DFT results

crystal; space group; case; theory; result
Cu₂ZnB₂S₅; P2₁, #4; nonmagnetic calculation; r2SCAN; "mass density 3.96 g/cm³; energy of cohesion 4.14 eV/atom"
KBPO₄F; Cc, #9; -; r2SCAN0; mean atomic volume 13 Å3/atom